Calculated properties

LuAc3Te6 [R-3c] was studied in r²SCAN+rVV10, where its net magnetic moment μ equals 0.00 μB/atom.

PbSn(BO3)2 [R-3c, #167] was studied in DFT-r2SCAN, where its net magnetic moment μ equals 0.00 μB/atom.

SrNiO3 [C2/m] was studied in r²SCAN+U, where its net magnetic moment μ equals 0.00 μB/atom.

Within DFT-r2SCAN, Fe2OsSi [F-43m, #216] is found to have a net magnetic moment μ of 1.31 μB/atom.

Within DFT-HSE06, SiONH [Cc, #9] is found to have a net magnetic moment μ of 0.00 μB/atom.

Cd4SiS6 [Cc, #9] was studied in r²SCANh, where its net magnetic moment μ equals 0.00 μB/atom.

β-Sr2GeN2 was studied in r²SCAN+rVV10, where its net magnetic moment μ equals 0.00 μB/atom.

Ba2TaO3(BO3) [P2_1, #4] was studied in DFT-r2SCAN, where its net magnetic moment μ equals 0.00 μB/atom.